First-principles data

compound  space group  functional  remark  result
Y₂SiO₅(111̄) with a Ho(0001) overlayer, coincidence cell 2  -  r2SCAN+rVV10 with HSE06 band edges  this method failed a lab check: a barrier's change between two metals on one substrate; 4f levels left out  electron injection barrier 1.47 eV; hole injection barrier 5.09 eV
Mg₄Nb₂O₉(0001)/MoSe₂(0001) heterojunction  -  r2SCAN+rVV10 with HSE06 band edges  -  valence band step from MoSe₂ to Mg₄Nb₂O₉ -0.689 eV; conduction band step from MoSe₂ to Mg₄Nb₂O₉ 3.16 eV
tetragonal GeO₂(101)/AlInN₂(110) [wurtzite (10-10)] heterojunction, coincidence cell 2  -  r2SCAN+rVV10 with HSE06 band edges  -  valence band step from AlInN₂ to GeO₂ -1.96 eV; conduction band step from AlInN₂ to GeO₂ -0.729 eV
NiGe(101) on Sr₄P₂O(110)  -  r2SCAN+rVV10  this method failed a lab check: work of separation  work of separation (WoS) 1.10 J/m^2
interface of MgS₀.₅Se₀.₂₅Te₀.₂₅ with InP, (110) orientation, at the in-plane lattice constant of InP  -  HSE06+SOC  this method failed a lab check: barrier for electrons  conduction band step from MgS₀.₅Se₀.₂₅Te₀.₂₅ to InP -0.865 eV
Ga₈BiAs₇  F4̄3m  r2SCAN  -  net magnetic moment μ 0.00 μB per atom
BaGeF₆(011̄2)/BeSiN₂(010) heterojunction  -  r2SCAN+rVV10 with HSE06 band edges  -  valence band step from BeSiN₂ to BaGeF₆ -4.14 eV; conduction band step from BeSiN₂ to BaGeF₆ -2.09 eV
TiSi₂(010) [Cmcm] on rhombohedral Ga₂O₃(0001)  -  r2SCAN+rVV10  -  shortest distance across the interface 2.14 angstrom; interfacial dipole -0.257 eV
AlInN₂(010) [wurtzite (10-10)]/Si(100) heterojunction, coincidence cell 2  -  r2SCAN+rVV10 with HSE06 band edges  -  valence band step from Si to AlInN₂ -1.51 eV; conduction band step from Si to AlInN₂ -0.112 eV
Ni(100) on tetragonal ZrO₂(001)  -  r2SCAN+rVV10  -  shortest distance across the interface 1.98 angstrom; interfacial dipole 0.499 eV
FeGa gate on amorphous HfO₂  -  r2SCAN with HSE06 band edges  a learned potential made the glass; doubtful  hole injection barrier 3.89 eV
Hf(0001) on HfO2(001) (baddeleyite structure)  -  r2SCAN+rVV10  this method failed a lab check: a work of adhesion's change between two substrates  interfacial cleavage energy 2.66 J/m^2; work of adhesion (lesser of the work of separation and twice the metal surface energy) 2.66 J/m^2; wetting angle 76.9 °